Computed values

Ge2LaRu2 (space group I4/mmm, no. 139) was studied in r²SCAN, where its phonon-limited basal-plane resistivity at room temperature equals 30.65 μΩ cm, its c-axis electron-phonon resistivity at room temperature equals 11.22 μΩ cm, its λ_ep equals 0.253 and its electron mean free path λ (300 K) equals 9.355 nm. chalcopyrite-type zinc germanium phosphide (+2.25% shear deformation between [100] and [001]) was studied in GGA-PBEsol, where its lowest Γ-point phonon frequency excluding acoustic modes (imaginary reported as negative) equals 92.97 cm^-1. Within r²SCAN, wolframite nickel tungstate (remark: not the ground state) is found to have a magnetic moment of 0.33 μ_B/atom. Cu2In (space group Cmcm, no. 63) ((001) biaxial strain, ε = +1%) was studied in r2SCAN+D3(BJ)-ATM, where its atomic volume equals 14.9 Å3/atom. Within GGA-PBEsol, YTeH (space group P63/mmc) is found to have an incompressibility of 75 GPa. Within r²SCAN, MgZn2N2 (space group P-3m1) is found to have a cell length a of 3.311 Å, a cell length c of 5.728 Å, a calculated density of 5.589 g cm⁻³, an avg. NN distance r_NN of 2.083 Å, a distance from zinc to the closest atom in its first coordination shell of 2.021 Å and a distance from Zn to its farthest first-shell neighbor of 2.021 Å. HfSi2Ta2Zr (space group Cm, no. 8) was studied in HSE03, where its computed band gap E_g equals 0.00 eV. CdK2S3SiTe (space group Cm, no. 8) was studied in r²SCAN, where its E_form equals -0.98 eV per atom. Within PET-OMat-S (machine-learned potential), CuInSn2 (space group P4/mmm, no. 123) is found to have an E_form of 0.18 eV per atom. Within rVV10, ScSb3Se4S2 (space group Pm) is found to have an atomic volume of 26.6 Å3/atom. Within LAK, Ba2Zn (space group Amm2, no. 38) (remark: doubtful: it includes the strain energy of another functional's geometry) is found to have an E_form of -0.05 eV per atom. BaGa2GeMn (space group P4/mmm, no. 123) was studied in revTPSS (remark: doubtful: it includes the strain energy of another functional's geometry), where its E_form equals -0.38 eV per atom.